First-principles data

Hf5Ga (space group Cmmm), (010) surface, 6.5 Å film by r2SCAN => surface energy σ 2.09 J m⁻²
V2CrCo (110) (space group P4/mmm, #123), 6.1 Å film by PBEsol+DMFT => largest persistent d-electron local moment in the paramagnet 1.003 Bohr magnetons, maximum short-time (τ = 0) d-shell moment 2.312 Bohr magnetons, QP mass enhancement 1.712
InGa2Al2P5 (010) (space group Cm, #8), 5.9 Å film by r2SCAN => surface energy σ 0.96 J m⁻²
K3NaAu2Bi2 (space group Pm, #6), Ag incorporated on the Au sublattice, 25% Ag by RS-DDH => calculated widest gap in the density of states around E_F 1.153 eV, calculated HOMO-LUMO energy gap ΔE_HL 1.153 eV